r²SCAN+rVV10 gives a surface Hf atom (bonded to 6 O, and to F of the adsorbate; 3.1 Å below the adsorbate-free surface's top heavy atom) beside intact adsorbed CF2 on amorphous HfO2 with 6.7 OH per nm² (coverage 0.84 per nm²) (remark: one small patch, and a learned potential made the glass; partly dissociated, with a bond stretched by over 18%; at best metastable, as a reacted form is lower; a bond of the surface opens) a min. Hf-O bond distance of 2.00 Å, a maximum bond distance r_max(Hf–O) of 2.28 Å and a length of the Hf-F bond to the adsorbed species of 2.29 Å.